Simulation summary

## Nb3ZnIn2 (No. 123)
DFT-r2SCAN results
bulk modulus B: 145 GPa

## AlB2-type NbB2, strained +2.25% in shear between [1-100] and [11-20]
DFT-PBEsol results
density of states N(E) averaged over approximately E_F ± 0.2 eV: 0.338 states/eV per atom
mean carrier speed at the Fermi energy: 8.210 10⁵ m/s
strain energy per atom: 3.650 meV/atom
shear stress: 5.662 GPa

## PtAs2O2 (No. 166)
r²SCAN+rVV10 results
remark: doubtful
density of states N(E) averaged over approximately E_F ± 0.2 eV: 0.328 states/eV per atom

## Sr2V3O8 (C2/m)
DFT (LDA) results
remark: doubtful: it includes the strain energy of another functional's geometry
heat of formation: -3.02 eV/atom

## MgLaNi2Ga2 (No. 164), biaxially strained by +2.4% in the (0001) plane
PBEsol+DMFT results
largest long-lived d-shell local moment in the paramagnetic state: 0.058 Bohr magnetons
maximum short-time (τ = 0) d-shell moment: 0.975 Bohr magnetons
quasiparticle mass renormalisation: 1.164

## Ga2Al3AsSb4 (No. 8), -2% uniaxial deformation along [010]
DFT-HSE06 results
longest Sb bond length in the first coordination shell: 2.675 Å
avg. transverse strain ε_T: 0.462 %

## Ga2B4As3Sb3 (No. 156)
MN15-L results
remark: doubtful
electron band mass: 0.33 m₀

## Hf3P4 (No. 12)
SOGGA11 results
density of states N(E) averaged over approximately E_F ± 0.2 eV: 0.171 states/eV per atom

## HgZn3S4 (P3m1)
DFT-PBEsol results
lowest ω_opt(Γ) (< 0 if imaginary): 29.68 cm^-1

## paraguanajuatite (Bi2Se3), +1.5% uniaxial deformation along [1-100]
rev-vdW-DF2 results
strain energy per atom: 1.171 meV/atom
uniaxial stress σ (positive in tension): 0.886 GPa

## Cu2SiSe3 (No. 8), Cm configuration, 56% heteroatomic pairs
DFT-r2SCAN results
energy relative to the Imm2 ordering: 0.000 meV/atom

## Pb2BeSnTe4 (No. 10)
DFT-PBEsol results
elastic-constant Debye temperature T_D: 192.7 K

## Ti7Sb (No. 139)
RPA@r²SCAN results
heat of formation: -0.18 eV/atom

## wurtsalt ZnZrN2
DFT-PBEsol results
heat of formation: -1.02 eV/atom

## Cs2LiRhF6 (No. 225)
MS2 results
electron band mass: 2.43 m₀

## InGa3P3Sb (No. 156)
PET-MAD-S 1.6 (machine-learned potential) results
shear modulus (VRH average): 36.99 GPa
modulus of elasticity (Hill average): 93.48 GPa
stiffness matrix element C11: 115.5 GPa
stiffness matrix element C12: 45.15 GPa
stiffness matrix element C13: 30.83 GPa
stiffness matrix element C33: 149.2 GPa

## Ni4AgCuAl2 (No. 166)
PET-OMat-S (machine-learned potential) results
volume per atom: 12.3 Å^3/atom

## YGaN2 (No. 164)
M05 results
calculated band gap: 1.97 eV

## HfIr5Al4 (P4/mmm), +2.25% uniaxial strain along [001]
DFT-r2SCAN results
avg. transverse strain ε_T: -0.664 %

## 4Hb-TaSe2, biaxially strained by -1.2% in the (10-10) plane
r²SCAN+D3(BJ) results
density of states N(E) averaged over approximately E_F ± 0.4 eV: 0.525 states/eV per atom
strain energy per atom: 2.396 meV/atom
average of the two in-plane principal stresses (tension taken as positive): -1.374 GPa

## RbLaS2 (No. 166)
DFT-PBEsol results
electron band mass: 0.64 m₀

## palmierite-type Ba3Nb2O8 (No. 166)
DFT (LDA) results
calculated band gap: 4.49 eV

## Ag4AlSnSb2 (No. 115), in the Ag4InSnSb2 lattice
DFT-PBEsol results
mean nearest-neighbour (NN) spacing: 2.960 Å
mean bond length between the Al site and its 12 nearest neighbours: 3.071 Å

## Cu2In4AsPSe4 (No. 21)
DFT-r2SCAN results
crystallographic density D_x: 5.484 g/cm3
mean nearest-neighbour (NN) spacing: 2.498 Å
lattice constant a: 5.908 Å
b-axis length: 17.48 Å
unit-cell parameter c: 5.910 Å
mean bond length between the In site and its 4 nearest neighbours: 2.608 Å